First-principles data

According to DFT-r2SCAN, NaCa12BiSn4Te18 (#123) has a bulk modulus K of 40 GPa.
At the DFT-r2SCAN level, YMnGe (P-62m) shows a bulk modulus K of 81 GPa.